Mo(CO)6 adsorbed on a full inhibitor layer of octylphosphonic acid (bound by OctPO3H2 → PC8H18O3* + ½ H2; 5.0 per nm²) on clean (100) surface of TiN (supercell area 1.78 nm², p_gas = 10 Pa) was studied in transition-state theory on r2SCAN+rVV10 (remark: not checked against measurements; with estimated vibrations), where its log10 of the equilibrium fractional coverage by the intact molecule, ignoring reactions (250 °C) equals -8.1.
Within transition-state theory on r2SCAN+rVV10, SiH3Cl adsorbed on Si0.5Ge0.5(100)-2×1 surface with one hydrogen atom bonded to each end of every dimer (supercell area 1.22 nm², p_gas = 10 Pa) (remark: not checked against measurements; one random arrangement of the alloy) is found to have a log10 of the equilibrium fractional coverage by the intact molecule, ignoring reactions (250 °C) of -9.2.